First-principles data

* HfGeO4 (I41/amd): mTASK theoretical band-gap energy 6.4 eV
* MoV2TiO6 (R3), (11-20) biaxial strain, ε = -2.4%: r²SCAN (remark: doubtful) volume per atom 10 Å³ per atom
* Ge5Si7 (P3m1), on the lattice of Sn5Si7: r²SCAN (remark: doubtful: the gap is so narrow that the bands may be crossed or inverted) theoretical band-gap energy 0.1 eV
* Bi2CsF7 (Cmmm), under 5 GPa pressure: HSE06+BSE binding energy of the lowest zero-momentum exciton 1.053 eV, E_X (lowest bright state) 3.951 eV, refractive index at 589 nm including excitonic effects 1.917
* PtIr3 (P4/mmm): GGA-PBEsol D(E) averaged from about 0.2 eV below to about 0.2 eV above E_F 1.012 states/eV per atom, ⟨v_F⟩ 5.081 10⁵ m/s, Drude plasma energy ħω_p averaged over directions 7.986 eV, Drude plasma frequency for light polarized in the basal plane 8.352 eV, ω_p ∥ c 7.199 eV, ρ × λ (directional average) 4.768 10⁻¹⁶ Ω m²
* Sc2Zn3O6 (R3m): r²SCAN conduction-band effective mass 0.36 m0
* NiNbZrSi3 (Amm2): r²SCAN lowest Γ-point phonon frequency excluding acoustic modes (imaginary reported as negative) 125.1 1/cm
* TiLuGe4 (Amm2): PET-OMAD-S (machine-learned potential) lowest Γ-point phonon frequency excluding acoustic modes (imaginary reported as negative) 81.70 1/cm